Calculated properties

AlAs2GaIn2Sb2 [Cm, no. 8], 2:2 superlattice; r2SCAN; electron effective mass m*: 0.04 mₑ
BCGa2Hf4 [R3m, no. 160], 1:1 superlattice; r2SCAN; average volume per atom: 17 Å³ per atom
CdMnSe2 [P-6m2, no. 187], 4:4 superlattice; PBEsol (remark: not the ground state); average DOS within approximately ±0.4 eV of the Fermi level: 0.421 states/eV per atom; near-E_F spin polarization: -3.91 %; highest spin moment of any atom: 3.892 μB
Ge3SiTa2 [Amm2, no. 38]; r2SCAN; average volume per atom: 16 Å³ per atom
AgHf4HgN2 [P-6m2, no. 187], 1:1 superlattice; PBEsol; aggregate shear-wave velocity V_S: 2.157 km s⁻¹; elastic-constant Debye temperature T_D: 285.7 K
GeO4Si [P2221, no. 17], 2:2 superlattice; HSE06; computed energy gap: 6.6 eV
BaLa2O2 [I4/mmm, no. 139]; r2SCAN; lattice parameter a: 4.185 Å; lattice parameter c: 19.83 Å; ρ: 4.276 g/cm^3; nearest-neighbor distance averaged over all atoms: 2.744 Å; average distance between La and its 4 nearest neighbours: 2.384 Å
FeGeLa [P4/nmm, no. 129]; HSE06; average DOS within approximately ±0.4 eV of the Fermi level: 0.635 states/eV per atom; arithmetic mean of the Voigt and Reuss shear moduli: 33.80 GPa; Hill-averaged Young's modulus: 84.97 GPa; elastic stiffness constant C11: 164.5 GPa; elastic stiffness constant C12: 49.17 GPa; elastic stiffness constant C13: 36.93 GPa
CaMo2O8Sr [P-1, no. 2], 2:2 superlattice; PET-OMAD-S+D3(BJ) (machine-learned potential); bulk modulus K: 80 GPa
GeHf2 [I4/mcm, no. 140]; rMS-RPBEl (remark: doubtful); average DOS within approximately ±0.4 eV of the Fermi level: 0.427 states/eV per atom
Ca2GeLuN [P4/mmm, no. 123]; PBEsol; average volume per atom: 20 Å³ per atom
GaInO8V2 [P2, no. 3], 1:1 superlattice; BEEF-vdW; average volume per atom: 11 Å³ per atom
FeCo2Pt2Pd3 [P4/nmm], 2 + 2 superlattice; r2SCAN; net magnetization: 1.1 μ_B/atom
cesium cyanide (CsCN) [R3m, no. 160]; mTASK; median energy of optical excitations: 15.05 eV
AlBiCsH [P3m1, no. 156]; PET-MAD-S 1.6 (machine-learned potential); bulk modulus K: 25 GPa
BaCaMgSr [P4mm, no. 99], 1:1 superlattice; OFR2; average DOS within approximately ±0.4 eV of the Fermi level: 1.141 states/eV per atom